With rev-vdW-DF2, we obtain for CdI2-type HfS2 (+0.75% biaxial strain in the (0001) plane) a lowest optical phonon at the zone centre (negative if imaginary) of 146.3 cm⁻¹, a mean lattice thermal conductivity at 300 K of 11.35 W/(m K), a lattice thermal conductivity across the c axis at 300 K of 15.70 W/(m K), a lattice thermal conductivity along the c axis at 300 K of 2.645 W/(m K) and a mean lattice thermal conductivity at 300 K with a single isotope of each element of 11.43 W/(m K).

With r2SCAN, we obtain for GaAl2N2P (Cm) (+1.2% biaxial strain in the (100) plane) a lowest optical phonon at the zone centre (negative if imaginary) of 166.4 cm⁻¹, a mean lattice thermal conductivity at 300 K of 46.40 W/(m K) and a mean lattice thermal conductivity at 300 K with a single isotope of each element of 47.83 W/(m K).

With HSE06, we obtain for ordered In1.5Ga0.5NAs (Amm2) a lowest optical phonon at the zone centre (negative if imaginary) of 51.06 cm⁻¹.

Calculations on AlBAs2 (P-4m2) (+1.5% biaxial strain in the (001) plane) with PET-MAD-S 1.6 (machine-learned potential) yield a lowest optical phonon at the zone centre (negative if imaginary) of 92.78 cm⁻¹.

Calculations on ordered W0.5Mo0.5O3 (R3m) (at 6 GPa) with PBEsol yield a lowest optical phonon at the zone centre (negative if imaginary) of -97.83 cm⁻¹.

With HSE06, we obtain for In3BN2P2 (P-4m2) a lowest optical phonon at the zone centre (negative if imaginary) of 76.62 cm⁻¹.

With PBEsol, we obtain for CdSiN2 (I-42d) (+2.4% biaxial strain in the (001) plane) a lowest optical phonon at the zone centre (negative if imaginary) of 119.4 cm⁻¹, a mean electronic relative permittivity of 5.925, a long-wavelength refractive index (mean over directions) of 2.434 and a birefringence (extraordinary less ordinary index) of -0.072.

With PBEsol, we obtain for LuScTa2O8 (I-4m2) a lowest optical phonon at the zone centre (negative if imaginary) of -30.77 cm⁻¹, a mean electronic relative permittivity of 4.317, a long-wavelength refractive index (mean over directions) of 2.078 and a birefringence (extraordinary less ordinary index) of 0.110.

With r2SCAN, we obtain for MgScCuZn (F-43m) a lowest optical phonon at the zone centre (negative if imaginary) of 106.4 cm⁻¹.

With PBEsol, we obtain for Ti2CN4 (P-3m1) a lowest optical phonon at the zone centre (negative if imaginary) of 164.4 cm⁻¹, a mean electronic relative permittivity of 10.42, a mean linear thermal expansion coefficient at 300 K of 7.550 10⁻⁶/K, a thermal expansion coefficient across the c axis at 300 K of 8.893 10⁻⁶/K, a thermal expansion coefficient along the c axis at 300 K of 4.864 10⁻⁶/K and a mean Grüneisen parameter at 300 K of 1.541.

With PBEsol, we obtain for Zn6S2Te3Se (Cm) a lowest optical phonon at the zone centre (negative if imaginary) of 38.53 cm⁻¹.

With r²SCAN+D3(BJ), we obtain for Hf2Se3Te (P3m1) (-0.75% uniaxial strain along [1-100]) a lowest optical phonon at the zone centre (negative if imaginary) of 19.94 cm⁻¹.

With PET-OMAD-S (machine-learned potential), we obtain for ordered NaBa0.5Sr0.5P (P-4m2) a lowest optical phonon at the zone centre (negative if imaginary) of 59.85 cm⁻¹.

Calculations on scheelite-type CaMoO4 (I41/a) (+2% uniaxial strain along [001], other dimensions held) with PBEsol yield a lowest optical phonon at the zone centre (negative if imaginary) of 100.9 cm⁻¹, a mean electronic relative permittivity of 4.008, a long-wavelength refractive index (mean over directions) of 2.002 and a birefringence (extraordinary less ordinary index) of 0.011. In the lab, unstrained CaMoO4 (powellite, I41/a) shows a size of the birefringence of 0.011 (at 589 nm). In the lab, unstrained CaMoO4 (powellite, tetragonal, I41/a) shows a refractive index of 1.974 (at 589 nm).

With PBEsol, we obtain for ordered Sr0.25Ca0.75Te0.5S0.5 (Cmmm) (-1.5% biaxial strain in the (001) plane) a lowest optical phonon at the zone centre (negative if imaginary) of 50.50 cm⁻¹, a mean electronic relative permittivity of 6.050 and a long-wavelength refractive index (mean over directions) of 2.460.

With vdW-DF2, we obtain for Pb2MnTeO6 (Fm-3m) (remark: not the ground state; doubtful) a lowest optical phonon at the zone centre (negative if imaginary) of -207.6 cm⁻¹.